1. orthorhombic B4 Sc1 V1 (space group Pmmm, #47): MS2 density of states N(E) averaged over approximately EF ± 0.2 eV 0.199 states/eV per atom
2. ScAu2 (space group P6/mmm), at 3 GPa: rSCAN average volume per atom 18.6 Å^3/atom